Compound & Symmetry & Method & Formation energy [eV atom⁻¹] \\
\hline
V3TeCl7 & P3m1, trigonal & r²SCAN+U+rVV10 & -1.29 \\